First-principles data

Q: What does DFT-PBE give for orthorhombic NbW in Cmme, No. 67?
A: The average volume per atom is 17.0 Å3/atom.